According to r2SCAN+rVV10, the (011) facet of (SF6)(F2) (P-1) has a surface formation energy of 0.1 J m-2. At the r2SCAN level, ordered Mg0.9375Zn0.0625S (Cmm2) shows a hole polaron level depth (ε_pol − E_VBM) of 1.63 eV and an EST(h⁺) of 0.37 eV. According to r2SCAN+rVV10, Sc2HfPt3SnSb2 (Cmc21) has a mass per unit volume of 11.10 g cm⁻³, an energy above the convex hull of competing phases of 192 meV per atom, a crystal binding energy relative to isolated atoms of 5.76 eV atom⁻¹ and a D(EF) of 0.10 per eV per atom. At the r2SCAN+U level, LaY8Mn7O24 (P-1) shows a modulus of rigidity (G) of 57 GPa and an elastic modulus (E) of 152 GPa. At the r2SCAN level, Ce3Pd4H12 (Im-3m) shows an E_form of -0.5 eV atom⁻¹. According to r2SCAN, a PaV2Si2C(102) slab (P4/mmm) has a work function φ of 3.7 eV. At the r2SCAN level, FeCo2Ni2 (P-4m2) shows a bulk modulus K of 210 GPa. At the r2SCANh level, Bi2NiO6 (P42/mnm) (remark: the magnetic order is undecided) shows a net spin moment of 0.0 Bohr magnetons per atom. According to r2SCAN+rVV10, an AcCuAs2(112) slab (P21/m) has a surface formation energy of 1.0 J m-2. According to r2SCAN, Cu5Ta4O12 (C2/m) has a bulk modulus K of 126 GPa. At the r2SCAN+rVV10 level, GdIn17GeSe8S9 (R3m) shows an E_form of -0.6 eV atom⁻¹. According to r2SCAN+rVV10, a Cu2PtGa(111) slab (P4/mmm) has a work function φ of 5.0 eV.